DFT results

Q: What does HSE06 give for LaCoGaSi (Cmcm) (remark: without LO-TO splitting)?
A: The highest optical phonon frequency at Γ is 311 cm⁻¹.